DFT results

Within HSE06 (partly with r²SCAN force constants) + T-matrix and Boltzmann transport, a P-on-As substitution (P_As) in cubic AsB [F-43m, No. 216] (zero net charge) (remark: the same calculation in r2SCAN missed its lab check) is found to have a lattice thermal conductivity κ_L (300 K, 1e17 defects/cm³) of 1610 W m-1 K-1, a k_L (300 K, defect conc. 1e18 cm⁻³) of 1460 W m-1 K-1, a κ_ph (T = 300 K, n_def = 1 × 10¹⁹ cm⁻³) of 844 W m-1 K-1, a k_ph (300 K, defect conc. 1e20 cm⁻³) of 277 W m-1 K-1 and a k_L (300 K, defect conc. 1e21 cm⁻³) of 102 W m-1 K-1.